Simulation summary

Compound; Space group; Method; Result; experiment
orthorhombic POBr₃; Pmn2₁; r2SCAN+D3(BJ); E_form -1.01 eV/atom; POBr3 (Pnma): formation enthalpy -458.6 kJ/mol (298.15 K)
tetragonal Ti₂IrRh₅; I4/mmm; HSE06; theoretical energy band gap 0.00 eV; -